First-principles data

Within GGA-PBE, the C38-type manganese aluminum germanide (100) surface (9.6 Å thick) (remark: doubtful: it includes the strain energy of another functional's geometry) is found to have a specific surface energy of 1.37 J/m2.

Within DFT-LDA, the CdPbSTe (11-20) surface (R3m, #160) (6.3 Å thick) (remark: doubtful: it includes the strain energy of another functional's geometry) is found to have a specific surface energy of 0.45 J/m2.

A sheet of AuBr (P42/ncm) (4 layers) was studied in MS2, where its calculated energy band gap equals 1.76 eV.

the Ag<sub>2</sub>ZnSnO<sub>4</sub> (010) surface (C2/m, #12) (4.8 Å thick) was studied in GGA-PBE, where its electron work function equals 5.15 eV.

The (110) surface of FeGa (Pm-3m) (10.2 Å film) was studied in DFT-LDA (remark: doubtful), where its magnetic moment per atom equals 0.71 μB/atom.

the KCdSb (100) surface (P4/nmm, #129) (4.8 Å thick) was studied in r²SCAN, where its calculated minimum direct band gap equals 0.903 eV.

Within GGA-PBEsol, a (001) film of cobalt monosilicide (thickness of about 9 Å, with substitution of the outermost Co by Ni) is found to have an average nearest-neighbor distance of 2.288 Å, a thickness t measured between outermost atomic centres of 7.332 Å and a minimum distance d<sub>min</sub> from a substitution site to any atom in the rest of the slab of 2.259 Å.

Within HSE, Hg<sub>In</sub> in InAl<sub>3</sub>AsSb<sub>3</sub> (R3m, #160) (on 1 of 4 sublattice sites) is found to have a calculated energy of the lowest unoccupied state relative to the highest occupied state of 0.000 eV.

A (010) film of GaAl<sub>2</sub>P<sub>3</sub> (film thickness ~12 Å, {110}-oriented with respect to the parent cubic axes, As in place of the outermost P) was studied in RPBE+D3, where its IP equals 5.26 eV.

Within GGA-PBEsol, the (110) surface of HfTiN2 (P4/mmm) (4.4 Å film) is found to have an average nearest-neighbor distance of 2.102 Å, an extent of the slab's atomic coordinates along the surface normal of 2.312 Å and a separation of the closest pair of atoms of 2.086 Å.

A sheet of Fe<sub>4</sub>Se<sub>3</sub>S was studied in GGA-PBE (remark: doubtful), where its average nearest-neighbor distance equals 2.213 Å, its thickness t measured between outermost atomic centres equals 2.785 Å, its length of lattice vector a equals 5.173 Å, its avg. distance from S to its 4 NNs equals 2.157 Å and its avg. distance from Se to its 4 NNs equals 2.307 Å.

Pb<sub>3</sub>Sn<sub>3</sub>S<sub>3</sub>Te<sub>2</sub>Se (Cm, #8) was studied in GGA-PBEsol, where its ρ equals 7.081 g cm⁻³, its average nearest-neighbor distance equals 2.899 Å, its length of lattice vector a equals 7.405 Å, its lattice parameter b equals 12.82 Å, its c-axis lattice parameter equals 7.392 Å and its conventional-cell β equals 109.8 degrees.